Simulation summary

With DFT-LDA, we obtain for Ir an electronic DOS in a window of about ±0.4 eV centered on the Fermi energy of 0.938 states/eV per atom.
Calculations on Co2HfSi2 (I4/mmm) with vdW-DF-cx yield an electronic DOS in a window of about ±0.4 eV centered on the Fermi energy of 0.552 states/eV per atom.
With AM05, we obtain for V (Im-3m) an electronic DOS in a window of about ±0.4 eV centered on the Fermi energy of 1.569 states/eV per atom.
With GGA-PBEsol, we obtain for LiNiH2 (P4/mmm) an electronic DOS in a window of about ±0.4 eV centered on the Fermi energy of 0.211 states/eV per atom, a Hill-averaged shear modulus GH of 71.92 GPa, a Young's modulus E in the Hill approximation of 179.7 GPa, a frequency of the highest optical mode at Γ in the computed cell of 1253 1/cm, a mixing enthalpy with respect to Fm-3m NiH and Fm-3m LiH of 5.833 meV atom⁻¹ and a Hill-averaged Poisson ratio of 0.249.
With GGA-PBEsol, we obtain for Mg3PbS4 (Pm-3m, no. 221) an electronic DOS in a window of about ±0.4 eV centered on the Fermi energy of 0.038 states/eV per atom, a Hill-averaged shear modulus GH of 42.96 GPa, a Young's modulus E in the Hill approximation of 106.9 GPa, a frequency of the highest optical mode at Γ in the computed cell of 257.8 1/cm, a mixing enthalpy with respect to Fm-3m PbS and Fm-3m MgS of 149.7 meV atom⁻¹ and a Hill-averaged Poisson ratio of 0.244.
With GGA-PBE, we obtain for AlB2-type ZrB2 (P6/mmm, no. 191) an electronic DOS in a window of about ±0.4 eV centered on the Fermi energy of 0.091 states/eV per atom.
With GGA-PBEsol, we obtain for YPbS2 (P4/mmm) an electronic DOS in a window of about ±0.4 eV centered on the Fermi energy of 0.436 states/eV per atom, a frequency of the highest optical mode at Γ in the computed cell of 208.8 1/cm and a mixing enthalpy with respect to Fm-3m YS and Fm-3m PbS of 143.9 meV atom⁻¹.
With TPSS, we obtain for AlB2-type LuB2 (P6/mmm, no. 191) an electronic DOS in a window of about ±0.4 eV centered on the Fermi energy of 0.270 states/eV per atom.